Calculated properties

According to r2SCAN+rVV10, Nb$_{3}$InO$_{9}$ (P2$_{1}$) has a heat of formation of -2.70 eV atom⁻¹. At the hybrid DFT (HSE06) level, Al$_{2}$Zn$_{3}$SeS$_{5}$ (Cm) shows a heat of formation of -1.05 eV atom⁻¹.